When the Sr3Al2Ge4(110) surface (C2/m) (3.9 Å film) is calculated with optB88-vdW, the electron affinity is 2.86 eV.
We ran BEEF-vdW on Pd on the Pt site (Pd_Pt) (next to 4 Co and 8 Fe) in Fe4CoPt3 (C2/m) (1 in 12) and found that its substitution energy is 0.49 eV.
When a neutral Y-on-In antisite (Y_In) in Y4InSnC2 (P-6m2) (32-atom cell) is calculated with HSE06, the electronic DOS in a window of about ±0.4 eV centered on the Fermi energy is 0.319 states/eV per atom.
When ScAuIn (P-6m2) is calculated with HSE06, the electronic DOS in a window of about ±0.2 eV centered on the Fermi energy is 0.572 states/eV per atom and the average band velocity magnitude at E_F is 5.316 10⁵ m/s.
When Al on the Si site (Al_Si) (site 2 of 2) in ordered Sn1.5Si1.5N4 (C2) (1 in 6) is calculated with r²SCAN, the substitution energy is 0.28 eV.
We ran r²SCAN on a neutral vacant O site (Va_O) in Sr2ScRuO6 (R-3) (30-atom cell, from the pure elements) (remark: not the ground state) and found that its E_form is 4.22 eV.
When Sr2ZnO3 (C2/c) is calculated with r2SCAN+D3(BJ)-ATM, the V/N is 14.9 Å³/atom.
When the ordered Hf0.5Zr2.5C2(100) surface (C2/m) (20.8 Å film) is calculated with PBEsol, the surface energy γ is 1.57 J m-2.
When Re on the Mn site (Re_Mn) in ZrMnIr (C2/m) (1 in 12) is calculated with r²SCAN, the electronic DOS in a window of about ±0.4 eV centered on the Fermi energy is 0.764 states/eV per atom, the spin polarization around the Fermi energy is -0.49 %, the total magnetization of the cell is 1.77 μ_B and the maximum site-projected spin moment is 3.100 μ_B.
When Y4N2STe2 (C2/m) is calculated with PBEsol, the lowest Γ-point phonon frequency excluding acoustic modes (imaginary reported as negative) is 70.28 1/cm.
We ran HSE06 on Se on the Br site (Se_Br) (next to 1 Fe) in Cs3FeBr5 (I4/mcm) (1 in 20) and found that its cell length a is 9.847 Å, its cell parameter along the c axis is 15.34 Å, its average nearest-neighbor distance at the doped site is 2.234 Å and its relative change in volume per atom is -0.071 %.
We ran r²SCAN on ordered Ni2Ge0.5Si0.5 (P4mm) and found that its electronic DOS in a window of about ±0.4 eV centered on the Fermi energy is 0.291 states/eV per atom.
We ran HSE06 on Mg substituting for Al in In2AlSb3 (Cmc21) (1 in 4) and found that its electronic DOS in a window of about ±0.4 eV centered on the Fermi energy is 0.253 states/eV per atom.
We ran r²SCAN on a neutral F interstitial in ScInN2 (P-4m2) (32-atom cell, from the pure elements) and found that its E_form is -1.18 eV.
We ran LDA on SrAu3Sn2 (C2/m) and found that its electronic DOS in a window of about ±0.4 eV centered on the Fermi energy is 0.321 states/eV per atom.
When the (11-20) surface of PtNi2Cu3 (P-6m2) (3.9 Å film) is calculated with HISS, the electronic DOS in a window of about ±0.2 eV centered on the Fermi energy is 0.252 states/eV per atom, the spin polarization around the Fermi energy is 8.01 % and the maximum site-projected spin moment is 1.020 μ_B.
We ran HSE06 on MnCoFe3Ni3 (I4mm) and found that its electronic DOS in a window of about ±0.4 eV centered on the Fermi energy is 0.290 states/eV per atom, its spin polarization around the Fermi energy is -27.17 % and its maximum site-projected spin moment is 3.890 μ_B.
When Cu2HfS2Se (C2/m) is calculated with PBEsol, the bulk modulus B_0 is 54 GPa.
We ran PET-MAD-S 1.6+D3(BJ) (machine-learned potential) on Sn on the In site (Sn_In) (site 2 of 3) in In3PAs2 (P2_1) (1 in 12) and found that its substitution energy is 0.63 eV.
When the MnFe2CoNi2(110) surface (P4/mmm) (6.9 Å film) is calculated with MEAM (force field), the surface energy γ is 2.01 J m-2.
When Ag5Cu2 (C2/m) is calculated with EAM (force field), the V/N is 15.6 Å³/atom.
We ran HSE06 on the ordered In0.4Ga0.6P0.8As0.2(010) surface (Cm) (6.0 Å film) and found that its electron affinity is 4.57 eV.
We ran PBEsol on ordered Sn0.6Si0.1Ge0.3 (R3m) and found that its ΔH_f is 0.06 eV per atom.
When Cd substituting for In in BaCu2In (R-3m) (1 in 8) is calculated with PBEsol, the electronic DOS in a window of about ±0.4 eV centered on the Fermi energy is 0.550 states/eV per atom.